Simulation summary

1. adsorbed Ir(CH2CHCH) on the Si-terminated (011) facet of IrSi (axes chosen so that b < a < c): rev-vdW-DF2 smallest bond length between Ir of the adsorbate and Si of the surface 2.29 Å, shortest Ir(adsorbate)–Ir(surface) bond length 2.66 Å, smallest bond length between C of the adsorbate and Si of the surface 1.88 Å, smallest bond length between C of the adsorbate and Ir of the surface 2.17 Å, r_max(C–H), adsorbate-internal bonds 1.10 Å, r_max(Ir–C), adsorbate-internal bonds 2.36 Å